Crystal	Case	Method	Remark	Result
homogeneous gas reaction SiHCl3 + Cl → SiCl3 + HCl (abstraction by Cl)	-	PW6B95-D3(BJ)//ωB97X-D3(BJ)	the same calculation in ωB97M-V missed its lab check on activation energies	activation enthalpy at 298 K (from separated reactants, doublet path) -5.4 kJ/mol
gas-phase reaction SbH2(OEt) → SbH2(OH) + C2H4	-	PBE0-D3(BJ)	not checked against measurements	activation enthalpy at 298 K (one step) 248.4 kJ/mol; activation entropy at 298 K and 1 bar (one step) 13 J/(mol K)
oxidative addition reaction Ru(CO)3 + CH3OH → RuH(CH3O)(CO)3 in the gas phase	-	PBE0-D3(BJ)//ωB97X-D3(BJ)	the same calculation in ωB97M-V missed its lab check on activation energies	activation enthalpy at 298 K (from separated reactants, singlet path) -12.7 kJ/mol
gas-phase reaction TaF4(NEt2) → TaHF4 + EtN=CHMe	-	ωB97M-V//PBE0-D3(BJ)	not checked against measurements; the saddle lies below the separated products	activation enthalpy at 298 K (one step) 166.6 kJ/mol; Gibbs energy of activation at 298 K and 1 bar (one step) 169 kJ/mol; Gibbs energy of activation at 500 K and 1 bar (one step) 169 kJ/mol; Gibbs energy of activation at 700 K and 1 bar (one step) 169 kJ/mol
the gas-phase reaction MoO2F2 + NH3 → MoO2F(NH2) + HF	-	CCSD(T)//PBE0-D3(BJ)	not checked against measurements; the barrier from the reactants' complex may be much higher	activation enthalpy at 298 K (one step, from separated reactants) 34.1 kJ/mol
gas-phase reaction Li(OMe) → LiH + HCHO	-	PBE0-D3(BJ)	not checked against measurements; the saddle lies below the separated products	activation enthalpy at 298 K (one step) 171.4 kJ/mol; activation entropy at 298 K and 1 bar (one step) 18 J/(mol K)
the gas-phase reaction Rh(Me-amd)3 + H2 → RhH(Me-amd)2 + HMe-amd	Me-amd: N,N'-dimethylacetamidinato	r2SCAN-D4//PBE0-D3(BJ)	not checked against measurements; oxidative addition wasn't searched	activation enthalpy at 298 K (one step, from separated reactants) 84.9 kJ/mol
gas-phase oxidative addition Pt(CH3)2(cod) + H2O → PtH(CH3)2(cod)(OH)	cod: 1,5-cyclooctadiene	r2SCAN-D4//ωB97X-D3(BJ)	the same calculation in ωB97M-V missed its lab check on activation energies	activation enthalpy at 298 K (from separated reactants, singlet path) 173.5 kJ/mol
gas-phase reaction SnCl3(OiPr) → SnCl3(OH) + propene	-	r2SCAN-D4//PBE0-D3(BJ)	not checked against measurements	activation enthalpy at 298 K (one step) 204.9 kJ/mol
gas-phase reaction MoOCl4 + Si(NH2)(OSiH3)3 → Mo(OSi(OSiH3)3)(NH2)Cl4	second reactant: a molecular model of an amino group on oxide; surface modeled: silicon oxynitride	PW6B95-D3(BJ)//ωB97X-D3(BJ) (ωB97X-V for some structures)	not checked against measurements	activation enthalpy at 298 K (from separated reactants, singlet path) 65.0 kJ/mol
gas-phase reaction cyclo[C(CH(CH3)2)CH2CH2C(CH3)CHCH] → cyclo[C(C(CH3)2)CH2CHC(CH3)CHCH] + H2	-	optB88-vdW//PBE0-D3(BJ)	the same calculation in ωB97M-V missed its lab check on main-group barriers	activation enthalpy at 298 K (one step) 389.2 kJ/mol
gas-phase reaction Ga(Me-amd) + H2O → Ga(OH) + HMe-amd	Me-amd: N,N'-dimethylacetamidinato	ωB97M-V//PBE0-D3(BJ)	not checked against measurements; the saddle lies below the separated products; the reactants first form a complex; the barrier from the reactants' complex may be much higher	activation enthalpy at 298 K (one step, from separated reactants) -21.5 kJ/mol; Gibbs energy of activation at 298 K and 1 bar (one step, from separated reactants) 28 kJ/mol; Gibbs energy of activation at 500 K and 1 bar (one step, from separated reactants) 61 kJ/mol; Gibbs energy of activation at 700 K and 1 bar (one step, from separated reactants) 93 kJ/mol
gas-phase reaction Hf(N(CH3)2)3Cp → Hf(CH3NCH2)(N(CH3)2)Cp + HN(CH3)2	-	r2SCAN-D4//PBE0-D3(BJ)	the same calculation in ωB97M-V missed its lab check on main-group barriers; the saddle lies below the separated products	activation enthalpy at 298 K (one step) 126.4 kJ/mol
the gas-phase protolysis NbBr5 + HCl → NbBr4Cl + HBr	-	r2SCAN-D4//ωB97X-D3(BJ)	the same calculation in ωB97M-V missed its lab check on activation energies	activation enthalpy at 298 K (from separated reactants, singlet path) 7.1 kJ/mol
the gas-phase ligand exchange AlH(CH3)2 + SiH2Cl2 → AlH2(CH3) + SiHCl2CH3	-	PW6B95-D3(BJ)//ωB97X-D3(BJ)	not checked against measurements	activation enthalpy at 298 K (from separated reactants, singlet path) 55.6 kJ/mol
gas-phase reaction Si(OEt)4 → SiH(OEt)3 + MeCHO	-	ωB97M-V//PBE0-D3(BJ)	not checked against measurements	activation enthalpy at 298 K (one step) 302.9 kJ/mol; Gibbs energy of activation at 298 K and 1 bar (one step) 303 kJ/mol; Gibbs energy of activation at 500 K and 1 bar (one step) 303 kJ/mol; Gibbs energy of activation at 700 K and 1 bar (one step) 302 kJ/mol